Simulation summary

formula  case  theory  remark  result
monoclinic HfO2  point defect N_i, minimum-energy configuration at every charge state  HSE06  not checked against measurements  change in formation energy at a hydrostatic volume change of -1.5% (charge +1, Fermi level at the valence band top) 47 meV; change in formation energy at a hydrostatic volume change of +1.5% (charge +1, Fermi level at the valence band top) -52 meV; change in formation energy at -2% biaxial strain in the (001) plane (charge +1, Fermi level at the valence band top) 183 meV; change in formation energy at +2% biaxial strain in the (001) plane (charge +1, Fermi level at the valence band top) -169 meV; change in formation energy at -1% strain under uniaxial stress along [100] (charge +1, Fermi level at the valence band top) -5 meV; change in formation energy at +1% strain under uniaxial stress along [100] (charge +1, Fermi level at the valence band top) 5 meV
diamond cubic Si  point defect S_Si, minimum-energy configuration at every charge state  HSE06  -  change in formation energy at a hydrostatic volume change of -1.5% (charge +2, Fermi level at the valence band top) 0 meV; change in formation energy at a hydrostatic volume change of +1.5% (charge +2, Fermi level at the valence band top) -2 meV; change in formation energy at -2% biaxial strain in the (001) plane (charge +2, Fermi level at the valence band top) 177 meV; change in formation energy at +2% biaxial strain in the (001) plane (charge +2, Fermi level at the valence band top) 321 meV; change in formation energy at -1% strain under uniaxial stress along [110] (charge +2, Fermi level at the valence band top) 146 meV; change in formation energy at +1% strain under uniaxial stress along [110] (charge +2, Fermi level at the valence band top) 77 meV